Simulation summary

| Compound | System | Functional | Remark | Quadrupole coupling C_Q of ¹⁷O [MHz] |
|---|---|---|---|---|
| a-InGaZnO$_4$ (low density, 5.53 g/cc) | O atom (bonded to 1 In, 1 Ga and 1 Zn; 2.73 Å from the defect) at an O vacancy (charge 0; the missing O was bonded to 1 Ga and 2 Zn; nearest metals Zn at 1.7 Å, Ga at 1.9 Å, Zn at 2.5 Å, Zn at 3.3 Å and Ga at 3.8 Å) | HSE06 on r2SCAN geometries | such values missed their lab check; a learned potential made the glass; it may ionize in a larger cell | 5.77 |